Si(OMe)4 adsorbed on α-cristobalite SiO2(101) with 4.9 single silanols per nm² (coverage 0.61 per nm², intact) was studied in r2SCAN+rVV10, where its deformation energy of the surface equals 0.23 eV, its E(adsorbate in adsorbed geometry) − E(relaxed free adsorbate) equals 0.15 eV, its interaction energy (E_int) of the distorted fragments, adsorbate and surface equals -1.40 eV and its nonlocal dispersion component of E_ads equals -0.42 eV. AsH3 adsorbed on the clean m-ZrO2(-111) surface (coverage 0.75 per nm², intact) was studied in r2SCAN+rVV10, where its deformation energy of the surface equals 0.06 eV, its E(adsorbate in adsorbed geometry) − E(relaxed free adsorbate) equals 0.03 eV, its interaction energy (E_int) of the distorted fragments, adsorbate and surface equals -0.68 eV, its nonlocal dispersion component of E_ads equals -0.19 eV, its zero-point energy change upon adsorption (ΔZPE) equals 0.05 eV and its ω_max of the adsorbate (harmonic) equals 2260 cm⁻¹. Within r2SCAN+rVV10, Si(OMe)4 adsorbed on hydroxylated α-Al2O3(0001), with 15.3 bridging OH per nm² (coverage 0.73 per nm², intact) is found to have a deformation energy of the surface of 0.07 eV, an E(adsorbate in adsorbed geometry) − E(relaxed free adsorbate) of 0.13 eV, an interaction energy (E_int) of the distorted fragments, adsorbate and surface of -1.06 eV and a nonlocal dispersion component of E_ads of -0.47 eV. AlMe2Cl adsorbed on 4H-SiC(0001), with one OH on each top Si atom (coverage 1.02 per nm², intact) was studied in r2SCAN+rVV10 (remark: an idealized termination), where its deformation energy of the surface equals 0.47 eV, its E(adsorbate in adsorbed geometry) − E(relaxed free adsorbate) equals 0.56 eV, its interaction energy (E_int) of the distorted fragments, adsorbate and surface equals -2.06 eV and its nonlocal dispersion component of E_ads equals -0.37 eV. 1,2,4-triazole adsorbed on Co(0001), with a full layer of H in fcc hollows (coverage 1.19 per nm², intact) was studied in r2SCAN+rVV10, where its deformation energy of the surface equals 0.00 eV, its E(adsorbate in adsorbed geometry) − E(relaxed free adsorbate) equals 0.00 eV, its interaction energy (E_int) of the distorted fragments, adsorbate and surface equals -0.41 eV and its nonlocal dispersion component of E_ads equals -0.29 eV. CF2 adsorbate on a distorted, bare cubic TaN(100) slab (coverage 0.65 per nm², intact) was studied in r2SCAN+rVV10 (remark: the thin slab distorts; the surface is metastable, as it has a lower form; at best metastable, as a reacted form is lower in r2SCAN+rVV10), where its deformation energy of the surface equals 0.92 eV, its E(adsorbate in adsorbed geometry) − E(relaxed free adsorbate) equals 0.28 eV, its interaction energy (E_int) of the distorted fragments, adsorbate and surface equals -3.73 eV, its nonlocal dispersion component of E_ads equals -0.16 eV, its zero-point energy change upon adsorption (ΔZPE) equals 0.05 eV and its ω_max of the adsorbate (harmonic) equals 1005 cm⁻¹. Within r2SCAN+rVV10, bis(N,N'-diisopropylacetamidinato)manganese adsorbed on bare Cu(111) (coverage 0.67 per nm², intact) (remark: partly dissociated, with a bond stretched by over 18%) is found to have a deformation energy of the surface of 0.26 eV, an E(adsorbate in adsorbed geometry) − E(relaxed free adsorbate) of 2.87 eV, an interaction energy (E_int) of the distorted fragments, adsorbate and surface of -5.07 eV and a nonlocal dispersion component of E_ads of -1.55 eV. SiH3(NMe2) adsorbed on hydroxylated wurtzite ZnO(0001), with 5.6 bridging OH per nm² (coverage 0.92 per nm², intact) was studied in r2SCAN+rVV10 (remark: the slab has an unscreened polarization field; a bond of the surface opens), where its deformation energy of the surface equals 1.74 eV, its E(adsorbate in adsorbed geometry) − E(relaxed free adsorbate) equals 2.27 eV, its interaction energy (E_int) of the distorted fragments, adsorbate and surface equals -5.85 eV and its nonlocal dispersion component of E_ads equals -0.47 eV. Within r2SCAN+rVV10, benzaldehyde adsorbed on amorphous Si3N4 with 4.3 NH2 and 4.3 NH per nm² (coverage 0.86 per nm², intact) (remark: one small patch, and a learned potential made the glass; the surface is metastable, as it has a lower form; at best metastable, as a reacted form is lower in r2SCAN+rVV10) is found to have a deformation energy of the surface of 0.07 eV, an E(adsorbate in adsorbed geometry) − E(relaxed free adsorbate) of 0.02 eV, an interaction energy (E_int) of the distorted fragments, adsorbate and surface of -0.91 eV and a nonlocal dispersion component of E_ads of -0.42 eV. SiMe3Cl adsorbed on Si(100)-(2×1), with one OH and one H on each dimer, and every OH on the same side of the row (coverage 0.85 per nm², intact) was studied in r2SCAN+rVV10, where its deformation energy of the surface equals 0.17 eV, its E(adsorbate in adsorbed geometry) − E(relaxed free adsorbate) equals 0.03 eV, its interaction energy (E_int) of the distorted fragments, adsorbate and surface equals -0.67 eV and its nonlocal dispersion component of E_ads equals -0.27 eV. adsorbed atomic F on an unpassivated amorphous HfO2 surface (coverage 0.84 per nm²) was studied in r2SCAN+rVV10 (remark: one small patch, and a learned potential made the glass), where its deformation energy of the surface equals 2.22 eV, its interaction energy (E_int) of the distorted fragments, adsorbate and surface equals -5.63 eV, its nonlocal dispersion component of E_ads equals -0.08 eV, its zero-point energy change upon adsorption (ΔZPE) equals 0.06 eV and its ω_max of the adsorbate (harmonic) equals 587 cm⁻¹. Cl adatom on a bare Re(0001) slab (coverage 0.95 per nm²) was studied in r2SCAN+rVV10, where its deformation energy of the surface equals 0.14 eV, its interaction energy (E_int) of the distorted fragments, adsorbate and surface equals -4.27 eV, its nonlocal dispersion component of E_ads equals -0.21 eV, its zero-point energy change upon adsorption (ΔZPE) equals 0.03 eV and its ω_max of the adsorbate (harmonic) equals 266 cm⁻¹. H2O on p(2×2)-O/Pt(111), 0.25 ML O in fcc hollows (coverage 0.94 per nm², intact) was studied in r2SCAN+rVV10, where its deformation energy of the surface equals 0.04 eV, its E(adsorbate in adsorbed geometry) − E(relaxed free adsorbate) equals 0.01 eV, its interaction energy (E_int) of the distorted fragments, adsorbate and surface equals -0.67 eV, its nonlocal dispersion component of E_ads equals -0.17 eV, its zero-point energy change upon adsorption (ΔZPE) equals 0.09 eV and its ω_max of the adsorbate (harmonic) equals 3778 cm⁻¹. Within r2SCAN+rVV10, H2O adsorbed on fluorinated bixbyite Y2O3(111) with 9.3 F per nm² (coverage 0.52 per nm², intact) (remark: one of several forms of this termination) is found to have a deformation energy of the surface of 0.15 eV, an E(adsorbate in adsorbed geometry) − E(relaxed free adsorbate) of 0.02 eV, an interaction energy (E_int) of the distorted fragments, adsorbate and surface of -1.05 eV, a nonlocal dispersion component of E_ads of -0.10 eV, a zero-point energy change upon adsorption (ΔZPE) of 0.11 eV and an ω_max of the adsorbate (harmonic) of 3813 cm⁻¹. Within r2SCAN+rVV10, acetylacetone (enol) adsorbed on fluorinated anatase TiO2(101), with 5.2 terminal F and 5.2 bridging F per nm² (coverage 0.86 per nm², intact) (remark: a bond of the surface opens) is found to have a deformation energy of the surface of 2.03 eV, an E(adsorbate in adsorbed geometry) − E(relaxed free adsorbate) of 0.92 eV, an interaction energy (E_int) of the distorted fragments, adsorbate and surface of -3.73 eV and a nonlocal dispersion component of E_ads of -0.45 eV. Within r2SCAN+rVV10, AlMe2Cl adsorbed on bare zinc-blende ZnS(110) (coverage 0.82 per nm², intact) is found to have a deformation energy of the surface of 0.39 eV, an E(adsorbate in adsorbed geometry) − E(relaxed free adsorbate) of 0.57 eV, an interaction energy (E_int) of the distorted fragments, adsorbate and surface of -2.57 eV and a nonlocal dispersion component of E_ads of -0.36 eV.